Calculations on the (110) surface of Al2IrRu3Ta2 in P4mm (4.3 Å film) with HSE06 yield a calculated band-gap energy of 0.0 eV. Calculations on Fe on the vanadium site (Fe(V)) in VLiSe2 in R3m (1 in 7) with GGA-PBEsol (remark: doubtful: the cells may be in different spin or electronic states, so their differences needn't come from the stated change) yield a ΔE_sub of 2.5 eV. With HSE06, we obtain for the (001) surface of Cu3Ag4 in C2/m (15.1 Å film) (remark: doubtful: it includes the strain energy of another functional's geometry) a surface energy of 0.9 J/m². With r²SCAN, we obtain for Bi on the In site (BiIn) in InTi3N in Pm-3m (1 in 8) a cell parameter a of 4.198 Å, an average of the 12 shortest interatomic distances from the doping site of 2.954 Å and a ΔV/V (per-atom volumes) of 1.251 %. Calculations on Mg3Se2Te in Cc with r²SCAN yield a mean atomic volume of 29 Å3/atom. With GGA-PBEsol, we obtain for Sc4C2SSe in Amm2 a mean atomic volume of 15 Å3/atom. Calculations on Ta3SrBa3NaO12 in R-3m with HSE06 yield a ΔEf of -3.0 eV per atom. Calculations on Cr substituting for Mo in NbMoAlC in P63mc (1 in 8) with GGA-PBEsol yield a ΔE_sub of 0.3 eV. Calculations on the (10-10) surface of ZnSc6Te2 in P-62m (20.0 Å film) with LDA yield a vacuum work function of 3.6 eV. Calculations on As on the S site (AsS) in Hg3STe2 in I-4m2 (1 in 5) with GGA-PBEsol (remark: doubtful) yield a cell spin magnetic moment of 0.479 μB and a maximum site-projected spin moment of 0.069 μB. Calculations on As substituting for S (site 5 of 5) in Zr4S5SeTe2 in Pm (1 in 15) with r²SCAN+D3(BJ) yield a cell parameter a of 9.107 Å, a b lattice parameter of 3.737 Å, a lattice constant c of 9.033 Å, an average of the 3 shortest interatomic distances from the doping site of 2.642 Å and a ΔV/V (per-atom volumes) of -0.653 %. Calculations on La substituting for Ba (6-fold site) in Ba4RhO6 in I4/mmm (1 in 12) with r²SCAN+D3(BJ)+SOC yield an average DOS within approximately ±0.4 eV of the Fermi level of 0.288 states/eV per atom. With GGA-PBEsol, we obtain for In substituting for Sn (site 2 of 2) in HgZnSn2Sb4 in I-4 (1 in 8) a calculated energy gap between occupied and unoccupied states of 0.000 eV. Calculations on a neutral Si vacancy (Vac(Si)) (next to 1 Co, 3 Ni and 6 Si) in Ni2CoV2Si4 in P3m1 (36-atom cell, from the pure elements) with GGA-PBEsol yield an energy of formation of 2.4 eV. Calculations on Ga2NiCoPt2 in P-1 with HSE06 yield an average DOS within approximately ±0.4 eV of the Fermi level of 0.257 states/eV per atom, a spin polarisation in the vicinity of the Fermi level of -7.04 % and a maximum site-projected spin moment of 1.901 μB. Calculations on CaOCl in C2/m with LDA yield a direction-averaged hole mass mh (harmonic mean) of 2.357 m_0.